First-principles data

Task: estimate the r2SCAN meta-GGA result for PdCaBaSi3 (Fmmm).
Answer: ε2 at 3 eV excluding the intraband (Drude) term 13 and ε2 at 5 eV excluding the intraband (Drude) term 5.6